Simulation summary

- O vacancy with added H and F near the interface of SiO2 on Si(001) (model 2), 0.8 Å on the silicon side of interface no. 1: DFT-HSE06 (remark: one site in one model; shallow levels aren't counted) charge state stable for all Fermi levels in the Si band gap 0.00 e
- an O vacancy near the interface of HfO2/SiO2 on Si(001) (model 2), 2.4 Å into the amorphous SiO2 from interface 3, the second interface of SiO2 with HfO2, at a site bonded to 2 Si: HISS (remark: one site in one model; shallow levels aren't counted) charge state stable for all Fermi levels in the Si band gap 0.00 e
- NH₂ added to a Si dangling bond backed by two N and one O, near the interface between Si₂N₂O and the (001) face of Si, within non-crystalline Si₂N₂O, 3.4 Å from interface no. 2: DFT-HSE06 (remark: one site in one model; shallow levels aren't counted; a lower structure may be missing; the passivant also bonds to other atoms) charge state stable for all Fermi levels in the Si band gap 0.00 e
- threefold-coordinated Si (three Si neighbours) with added SH, close to the interface of Al₂O₃ on Si(001), 0.9 Å deep in Si, interface 1, top Al₂O₃/Si(001) interface: DFT-r2SCAN (remark: one site in one model; shallow levels aren't counted; a lower structure may be missing; the passivant also bonds to other atoms) charge state stable for all Fermi levels in the Si band gap 0.00 e
- P on Si's site with added H near the interface of Si3N4 on Si(001), 1.2 Å into the Si from interface 1: DFT-r2SCAN (remark: one site in one model; shallow levels aren't counted) charge state stable for all Fermi levels in the Si band gap 0.00 e
- Si on Hf's site near the interface of HfO2 on Si(001), amorphous HfO₂ side, 3.1 Å from Si/HfO₂ interface 1 at the upper Si(001) face, site coordinated to 6 O: DFT-r2SCAN (remark: one site in one model; shallow levels aren't counted) charge state stable for all Fermi levels in the Si band gap 0.00 e
- regular Si-Si bond with 2 added F in the interfacial region of Si₄O₅N₂ on Si(001), within non-crystalline Si₄O₅N₂, 0.1 Å from interface no. 2: HISS (remark: one site in one model; shallow levels aren't counted) charge state stable for all Fermi levels in the Si band gap 0.00 e
- a Si dangling bond (backed by two Si and one O) with added H near the interface of Hf0.5Zr0.5O2/SiO2 on Si(001), 0.5 Å into the Si from interface 4, the lower (001) face of Si against SiO2: HISS (remark: one site in one model; shallow levels aren't counted; a lower structure may be missing) charge state stable for all Fermi levels in the Si band gap 0.00 e